First-principles data

Formula & Space group & Case & Method & Result \\
\hline
Sr2AcAlO5 & #140 & - & r2SCAN+SOC & r²SCAN energy gap with spin-orbit interaction 4.80 eV \\
HfZrGa2 & Amm2 & - & r2SCAN & shear modulus μ 80.3 GPa; Young modulus 199 GPa; Poisson coefficient 0.24; ρ 9.01 g/cm3; bulk modulus (K) 127 GPa; universal anisotropy index (5G_V/GR + KV/KR − 6) 0.85 \\
Ca5CuIn4 & #123 & - & r2SCAN & spectral width of the hyperbolic regime 0.00 eV; mean imaginary part of the interband dielectric function from 800 to 2500 nm 19 \\
Ge2TeS2 & Cc & - & r2SCAN+rVV10 & avg. Bader charge (Ge) 0.84 e; avg. Bader charge (Te) -0.16 e; avg. Bader charge (S) -0.76 e \\
Sr2AmNbO6 & #14 & - & r2SCAN shifted to the HSE06 gap & E_onset (direct absorption, α = 1/μm) 2.81 eV; calculated absorption onset energy minus bandgap 0.06 eV; E_onset (direct absorption, α = 10/μm) 2.99 eV; direct optical absorption coefficient α at λ = 589 nm 0.00 per μm; photovoltaic efficiency limit of a 0.5 μm film from direct optical transitions 5.9 % \\
Ti8CN4 & #166 & - & r2SCAN & 3d orbital population per Ti atom (occupied states) 2.7; DOS-weighted average of E − EF over occupied Ti 3d states -2.62 eV; 2p orbital population per C atom (occupied states) 3.4; DOS-weighted average of E − EF over occupied C 2p states -3.64 eV; 2p orbital population per N atom (occupied states) 4.1; DOS-weighted average of E − EF over occupied N 2p states -5.60 eV \\
Ag2SiTe2Se & #36 & - & r2SCAN+rVV10 shifted to the HSE06 gap & refractive index along the a axis at 589 nm 3.65; refractive index n along [010] at λ = 589 nm 3.18; nc(589 nm) 3.17 \\
LiMo2O5(AsO4) & Pmmn & - & r2SCAN & elastic modulus c44 24.1 GPa; elastic modulus c55 8.6 GPa; elastic modulus c66 18.2 GPa \\
KCu2AsBr6 & #148 & - & r2SCAN+rVV10 & VB1–VB2 splitting 0.00 eV \\
Ag2AsCl5 & P1 & - & r2SCAN+rVV10 & effective mass of electrons 1.20 mₑ \\
LaNbPO & #129 & - & r2SCAN & EFG tensor eigenvalue Vzz for La 1.61 ×10²¹ V/m²; asymmetry parameter of the electric field gradient at La 0.00; size of the La NMR quadrupolar coupling CQ 8.02 MHz; highest La NQR frequency 1.72 MHz; EFG tensor eigenvalue Vzz for Nb 6.41 ×10²¹ V/m²; asymmetry parameter of the electric field gradient at Nb 0.00 \\
BaAuAs & #194 & - & HSE06 & calculated E_gap 0.00 eV \\
Y5Sb4Se & #139 & 121Sb Mössbauer spectrum & r2SCAN+rVV10 & mean isomer shift δ with respect to InSb 1.55 mm/s \\
Cs2SrInSb2 & #72 & - & r2SCAN+rVV10 & unscreened Drude ħω_p 1.79 eV; lowest principal unscreened plasma frequency 0.60 eV; lowest-energy plasmon 0.75 eV; interband threshold energy Eib 0.87 eV; above-plasmon transparency window width 0.12 eV; fraction of incident sunlight absorbed by an opaque specimen 68 % \\
Ba4CrTa3O12 & Im-3m & - & r2SCAN+U & unscreened Drude ħω_p 2.59 eV; lowest-energy plasmon 1.53 eV; above-plasmon transparency window width 2.03 eV; fraction of incident sunlight absorbed by an opaque specimen 73 %; visible transmittance T_vis at a film thickness of 10 nm 96 %; mean imaginary part of the interband dielectric function from 800 to 2500 nm 5.3 \\
Hg4CdF12 & #139 & - & r2SCAN & avg. Bader charge (Hg) 1.52 e; avg. Bader charge (Cd) 1.54 e; avg. Bader charge (F) -0.64 e \\
Ca2AuAl & #38 & - & r2SCAN & shortest Au–Al distance 2.58 Å; shortest Ca–Al distance 3.14 Å; shortest Ca–Au distance 3.17 Å \\
NiHfTe & #63 & - & r2SCAN+rVV10 & formation enthalpy -0.63 eV/atom \\
ZrPd6Ag & #123 & - & r2SCAN & unscreened Drude ħω_p 4.67 eV; lowest principal unscreened plasma frequency 3.92 eV; lowest-energy plasmon 8.77 eV; fraction of incident sunlight absorbed by an opaque specimen 41 %; visible transmittance T_vis at a film thickness of 10 nm 11 %; spectral width of the hyperbolic regime 0.00 eV \\
CoNiPd4 & #65 & - & r2SCAN & D(EF) 0.80 per eV per atom \\
K2HgPo2 & #72 & - & r2SCAN+rVV10 & mean atomic volume 39.9 Å3/atom \\
Mg2CoRuAs2 & #72 & - & r2SCAN & average Bader volume per Mg atom 6.2 Å³; average Bader volume per Co atom 13.3 Å³; average Bader volume per Ru atom 18.9 Å³; average Bader volume per As atom 26.2 Å³ \\
Rb2WBr4F2 & C2/m & - & r2SCAN+U+rVV10 & average Bader volume per Rb atom 27.7 Å³; average Bader volume per W atom 13.3 Å³; average Bader volume per Br atom 35.6 Å³; average Bader volume per F atom 17.1 Å³ \\
Cs3La2Br9 & #167 & - & r2SCAN+rVV10 & size of the La NMR quadrupolar coupling CQ 29.8 MHz; highest La NQR frequency 6.39 MHz \\
elpasolite K2NaCrF6 & - & - & r2SCAN+U shifted to the HSE06 gap & E_onset (direct absorption, α = 10/μm) 8.82 eV; direct optical absorption coefficient α at λ = 589 nm 0.00 per μm; photovoltaic efficiency limit of a 0.5 μm film from direct optical transitions 0.0 % \\
CoRuAlSi & Pmmm & - & HSE06 & calculated E_gap 0.00 eV \\
Ba8As5Te & #82 & - & r2SCAN+rVV10 & mean atomic volume 35.8 Å3/atom \\
Hf3CuSi3 & #12 & - & r2SCAN & elastic modulus c44 140 GPa; elastic modulus c55 91.9 GPa; elastic modulus c66 110 GPa; elastic modulus c15 -1.2 GPa; elastic modulus c25 0.7 GPa; elastic modulus c35 2.3 GPa \\
La3CuGaSe7 & P63 & - & r2SCAN+rVV10 & ρλ figure of merit along the worst transport axis 62.4 ×10⁻¹⁶ Ω m² \\
Sc2NiPt2Cu & #72 & - & r2SCAN & mean imaginary part of the interband dielectric function from 800 to 2500 nm 43 \\
PdCu5Ge2 & #55 & - & r2SCAN & spectral width of the hyperbolic regime 0.00 eV; mean imaginary part of the interband dielectric function from 800 to 2500 nm 36 \\
LiN & #71 & - & r2SCAN & elastic modulus c44 57.1 GPa; elastic modulus c55 35.4 GPa; elastic modulus c66 26.6 GPa \\